{"formula": "monoclinic Sn2Ge3SeTe4", "sg": "Cm, no. 8", "case": "(010)-oriented surface, 4.2 Å film", "xc": "HSE06 hybrid DFT", "remark": "doubtful: the k-mesh, or the interpolation on it, may be too coarse", "ionization energy [eV]": 4.78}
{"formula": "tetragonal ordered Sc0.6In0.4N", "sg": "I4/mmm, no. 139", "case": "(110)-oriented surface, 9.2 Å film", "xc": "DFT (PBE)", "ionization energy [eV]": 4.16}
{"formula": "tetragonal BeLiP", "sg": "P4/nmm, no. 129", "case": "(100)-oriented surface, 9.0 Å film", "xc": "DFT (PBE)", "ionization energy [eV]": 4.44}
{"formula": "SiP", "case": "sheet", "xc": "PBEsol+D3", "ionization energy [eV]": 5.67}